Computed values

crystal; symmetry; system; functional; remark; mean electron effective mass [electron masses]
tetragonal ordered Sn₀.₁Si₀.₉; I4̄; -; GFN1-xTB (tight binding); doubtful; 0.41
trigonal ordered Cd₀.₂₅Zn₀.₇₅S; P3m1; +4.5% [0001]/[112̄0] shear strain; PBE; -; 0.16
orthorhombic AuBiCl₄ (gold bismuth chloride); Cmmm; -; r2SCAN+D3(BJ); -; 0.46
rhombohedral ordered Mg₀.₅Zn₀.₅SnO₃; R3; biaxially strained by +1.2% in the (0001) plane; PBEsol; -; 0.23
monoclinic ordered Mg₀.₂₅Cd₀.₇₅S₀.₅Se₀.₅; Cm; biaxially strained by -1% in the (001) plane; r2SCAN; -; 0.16
rhombohedral ordered In₀.₅GaAl₀.₅O₃; R3; -; AM05; -; 0.24
monoclinic Hf₃Si₃N₈; Pm; -; PBEsol; -; 0.65
rhombohedral PbSnSSe; R3m; -; WC; -; 0.36
ScLa2InO6; R3; -; PBEsol; -; 0.67
Ga3AlP3As; R3m; -3% biaxial strain in the (11-20) plane; PBEsol; -; 0.35
cubic perovskite cesium calcium fluoride; Pm3̄m; -; WC; -; 0.44
orthorhombic MgZr₂O₅ (magnesium zirconium oxide); Cmcm; biaxially strained by -0.75% in the (001) plane; PBEsol; -; 1.38